Simulation summary

According to r²SCAN, cubic stannous tungstate has a shear modulus of 17 GPa and a Young's modulus of 40 GPa.
At the r²SCAN level, CuPt2Mg (space group P4/mmm, #123) shows an energy of formation of -0.6 eV/atom.
According to r²SCAN, NiRuGa2 (space group P4/mmm) has a net moment of 0.0 μB/atom.
According to PBEsol, LiCa2Ge3 (space group Pnnm) has a density of 3.88 g/cm³ and a states at Fermi level of 0.18 per eV per atom.
According to r²SCAN, ZrAgRbTeS2 (space group P21/m, #11) has a shear modulus of 19 GPa and a Young's modulus of 49 GPa.
According to r²SCAN, ScAl (space group P4) has an energy of formation of -0.4 eV/atom.
At the r2SCAN+U level, VO (space group Cmcm) shows a bulk modulus of 183 GPa.
According to r²SCAN, the InBe4Cd15S20 (-111) surface (space group P1, #1) has a surface energy of 0.6 J/m2.
At the r2SCAN+U level, CaFe2Sb2P5O24S (space group P1, #1) shows a density of 3.58 g/cm³ and an energy above competing phases of 33 meV/atom.
According to PBEsol, the (001) surface of Au2CuAl (space group Pmm2) has a surface energy of 1.1 J/m2.
According to r²SCAN, the NiLaSi2 (111) surface (space group Cmcm, #63) (spin-paired calculation) has a surface energy of 1.3 J/m2.
At the r²SCAN level, VTi8B18 (space group P6/mmm, #191) shows an energy of formation of -1.1 eV/atom.